PBEsol predicts that NaS2F2 (C2/m) has a formation enthalpy of -1.31 eV atom⁻¹.

HSE06 predicts that Ge6SiC (P3m1) has a formation enthalpy of 0.36 eV atom⁻¹.

r2SCAN+SOC gives Sn2Pb2SSe2Te (Pmm2) a formation enthalpy of -0.42 eV atom⁻¹.

WC predicts that MgTa2O6 (C2/m) (remark: doubtful: it includes the strain energy of another functional's geometry) has a formation enthalpy of -2.83 eV atom⁻¹.